{"formula": "LaPtZn3", "sg": "Cmcm", "xc": "r2SCAN meta-GGA", "electrons per atom (filled shells, Zn 3d)": 10, "band centre from the Fermi level (filled shells, Zn 3d) [eV]": -7.42}
{"formula": "Ca2CuGe6", "sg": "Amm2", "xc": "r2SCAN meta-GGA", "states at the Fermi level [per eV per atom]": 0.33}
{"formula": "MnAu3In", "sg": "P21/m", "xc": "r2SCAN meta-GGA", "electrons per atom (filled shells, Mn 3d)": 5.5, "band centre from the Fermi level (filled shells, Mn 3d) [eV]": -3.56, "electrons per atom (filled shells, Au 5d)": 9.7, "band centre from the Fermi level (filled shells, Au 5d) [eV]": -4.99, "electrons per atom (filled shells, In 5s)": 1.3, "band centre from the Fermi level (filled shells, In 5s) [eV]": -6.48}
{"formula": "Mg2NiRh", "sg": "P4/mmm", "xc": "r2SCAN meta-GGA", "permittivity at 633 nm (ε1)": -9.0, "permittivity at 633 nm (ε2)": 16}
{"formula": "K2NpSbSe4", "sg": "P2/m", "xc": "r²SCAN+rVV10", "mean Bader basin volume (K) [Å³]": 21.5, "mean Bader basin volume (Np) [Å³]": 22.4, "mean Bader basin volume (Sb) [Å³]": 22.8, "mean Bader basin volume (Se) [Å³]": 37.2}
{"formula": "C14H11Cl2N", "sg": "P21", "xc": "r²SCAN+rVV10", "electron density of states mass [m_e]": 7.1, "effective density of conduction states at 300 K [per cm³]": 4.7e+20, "distance to the next conduction band [eV]": 0.00, "hole mass [m_e]": 4.9, "hole density of states mass [m_e]": 11, "effective density of valence states at 300 K [per cm³]": 9.2e+20}
{"formula": "NbS4", "sg": "C2/c", "xc": "r²SCAN+rVV10 shifted to the HSE06 gap", "refractive index at long wavelengths": 2.79, "electronic permittivity": 7.81, "refractive index at 589 nm": 3.03, "birefringence at long wavelengths": 0.665, "birefringence at 589 nm": 0.859, "onset of direct absorption at 1 per μm [eV]": 1.75}
{"formula": "La2Zn6Ga3", "sg": "P-62m", "xc": "r2SCAN meta-GGA", "quadrupole coupling size (Ga) [MHz]": 8.91, "highest NQR line (Ga) [MHz]": 4.75}
{"formula": "Mn3Sn2V(PO4)6", "sg": "R3", "xc": "r²SCAN+U", "energy above hull [meV/atom]": 114, "density [g/cm³]": 3.73, "formation energy with spin-orbit coupling [eV/atom]": -2.278}
{"formula": "Sc2Pt2Al3Ge", "sg": "Cm", "xc": "r2SCAN meta-GGA", "field gradient Vzz (Ge) [×10²¹ V/m²]": -2.73, "field gradient's asymmetry (Ge)": 0.89, "quadrupole coupling size (Ge) [MHz]": 13.0, "highest NQR line (Ge) [MHz]": 2.01}
{"formula": "Cs3B3O4(OH)4·2H2O", "sg": "Cmc21", "xc": "r2SCAN meta-GGA", "electrons per atom (filled shells, O 2p)": 5.0, "band centre from the valence band top (filled shells, O 2p) [eV]": -3.07}
{"formula": "Mg2Pd5Au", "sg": "I4/mmm", "xc": "r2SCAN meta-GGA", "electrons per atom (filled shells, Pd 4d)": 9.5, "band centre from the Fermi level (filled shells, Pd 4d) [eV]": -2.44, "electrons per atom (filled shells, Au 5d)": 9.8, "band centre from the Fermi level (filled shells, Au 5d) [eV]": -4.49}